1. GdIrSi₃ (I4mm, tetragonal): DFT-r2SCAN EFG tensor eigenvalue Vzz for Ir -10.3 ×10²¹ V/m², (Vxx − Vyy)/Vzz at the Ir site 0.00
2. MnSnO₄ (I4̄m2, tetragonal): r2SCAN+U rms thermal displacement of Mn atoms parallel to c at 298 K 0.056 Å, 298 K rms displacement ⟨u_⊥c²⟩^(1/2) of manganese atoms 0.064 Å, rms thermal displacement of Sn atoms parallel to c at 298 K 0.060 Å, 298 K rms displacement ⟨u_⊥c²⟩^(1/2) of tin atoms 0.056 Å, rms thermal displacement of O atoms parallel to c at 298 K 0.068 Å, 298 K rms displacement ⟨u_⊥c²⟩^(1/2) of oxygen atoms 0.094 Å
3. LaBiSe (P4/nmm): r2SCAN+rVV10 ħω of the lowest plasmon 10.92 eV, VLT (10 nm film) 47 %, bandwidth of hyperbolic dispersion 1.52 eV
4. 3R-AgInO₂, native Ag interstitial (Agᵢ), in equilibrium with the host's decomposition products: r2SCAN with HSE06 band edges ΔEf(q = +1) with the Fermi energy at the VBM 0.27 eV
5. CaGeO₃ perovskite (Pnma, orthorhombic), native Ca interstitial (Caᵢ), at the chemical potential limit most favorable to the defect: r2SCAN with HSE06 band edges (remark: further charges may be stable) ΔEf(q = +2) with the Fermi energy at the VBM 0.98 eV
6. xenotime TbPO₄, native Tb interstitial (Tbᵢ): r2SCAN with HSE06 band edges (remark: 4f levels left out) (−/3−) thermodynamic transition level below the conduction band edge 1.86 eV
7. Y2MnNi4Ge3 (P-4m2): r2SCAN with spin–orbit coupling anisotropy constant K 0.046 MJ/m³, magnetocrystalline anisotropy (MCA) 0.045 meV per magnetic atom
8. Ag₃AuTe₂ (P1̄, triclinic), 197Au Mössbauer spectrum: r2SCAN+rVV10 nuclear quadrupole splitting of Au -2.78 mm/s, EFG tensor eigenvalue Vzz for Au -25.1 ×10²¹ V/m², (Vxx − Vyy)/Vzz at the Au site 0.51
9. Bi₃InO₇ (C222₁, orthorhombic), conduction-band electrons: r2SCAN with spin–orbit coupling (remark: The undoped crystal's own electrons and holes change the coefficient by 10 μV/K or more up to 10¹⁹ per cm³ at 300 K, up to 10²⁰ at 600 K and up to 10²¹ at 900 K, and the second set's often at heavier doping and lower temperature too. Those values hang on the gap, and on giving electrons and holes the same relaxation time. r2SCAN usually makes a gap too narrow. HSE06 gives these bands a gap of 0.39 eV) 900 K Seebeck coefficient when doped to 1e+19 carriers per cubic centimeter -3 uV/K
10. CaMgGe (Pnma, orthorhombic), N dopant on a Ge site (N_{Ge}): DFT-HSE06 (remark: further charges may be stable) (+/0) thermodynamic transition level above the valence band edge 0.04 eV, donor ionization energy (+/0) 0.25 eV
11. CaIn5 (Cmmm): DFT-r2SCAN hull distance 47 meV/atom
12. YCu₇O₁₂ (Im3̄, cubic), calculated at 300 K: DFT-r2SCAN lattice thermal conductivity 13 W/m·K, lattice thermal conductivity at a grain size of 100 nm 6.5 W/m·K, lattice thermal diffusivity αL 3.8 mm²/s
13. Ba₂Pt₃AuGa₄ (P4̄m2, tetragonal): DFT-r2SCAN magnitude of CQ(Au) 308 MHz, highest ν_NQR(Au) 154 MHz
14. PtSi (R3̄m, rhombohedral): DFT-r2SCAN EFG tensor eigenvalue Vzz for Pt -2.26 ×10²¹ V/m², (Vxx − Vyy)/Vzz at the Pt site 0.15
15. Fe₃Ni₃Rh₂ (Pmmm, orthorhombic): r2SCAN with spin–orbit coupling orbital moment of Rh for a-axis magnetisation 0.050 μB
16. Ag₃Br₅ (P1̄, triclinic): r2SCAN+rVV10 shifted to the HSE06 gap 589 nm refractive index 3.24
17. Ba₂Si (Pnma, orthorhombic), Al dopant on a Si site (Al_{Si}), at the chemical potential limit most favorable to the defect: r2SCAN with HSE06 band edges ΔEf(q = +3) with the Fermi energy at the VBM 1.36 eV, ΔEf(q = +2) with the Fermi energy at the VBM 1.42 eV
18. Lu₂Ir₂O₇ pyrochlore: DFT-r2SCAN EFG tensor eigenvalue Vzz for Ir -9.46 ×10²¹ V/m², (Vxx − Vyy)/Vzz at the Ir site 0.00
19. HgCd₂Se₂S (Cmc2₁, orthorhombic): r2SCAN+rVV10 rms vibrational amplitude of Hg in the a direction at 298 K 0.189 Å, rms displacement of Hg along the b axis at 298 K 0.184 Å, rms thermal displacement of Hg atoms parallel to c at 298 K 0.184 Å, rms vibrational amplitude of Cd in the a direction at 298 K 0.150 Å, rms displacement of Cd along the b axis at 298 K 0.153 Å, rms thermal displacement of Cd atoms parallel to c at 298 K 0.158 Å
20. W₂IrPt (Pmm2, orthorhombic): DFT-r2SCAN EFG tensor eigenvalue Vzz for Ir -3.29 ×10²¹ V/m², (Vxx − Vyy)/Vzz at the Ir site 0.03, magnitude of CQ(Ir) 64.9 MHz, highest ν_NQR(Ir) 32.4 MHz, EFG tensor eigenvalue Vzz for Pt 18.6 ×10²¹ V/m², (Vxx − Vyy)/Vzz at the Pt site 0.16
21. C10H10AuClN2S2 (C2/c): r2SCAN+rVV10 EFG tensor eigenvalue Vzz for Au -63.1 ×10²¹ V/m², (Vxx − Vyy)/Vzz at the Au site 0.39
22. La6Rh2IrPt (R3), 193Ir Mössbauer spectrum: DFT-r2SCAN nuclear quadrupole splitting of Ir -1.46 mm/s, EFG tensor eigenvalue Vzz for Ir -9.48 ×10²¹ V/m², (Vxx − Vyy)/Vzz at the Ir site 0.00
23. Tb on AlGaN2(000-1): DFT-r2SCAN interface energy per unit area -2.12 J/m^2
24. RbSmHgTe₃ (Cmcm, orthorhombic): r2SCAN+rVV10 EFG tensor eigenvalue Vzz for Hg -12.5 ×10²¹ V/m², (Vxx − Vyy)/Vzz at the Hg site 0.62